Calculated properties

formula; theory; remark; theoretical insulator gap [eV]
a-Nb2O5/InAs gate stack; dielectric-dependent PBE0; "a learned potential made the glass; this method failed its lab check"; 5.268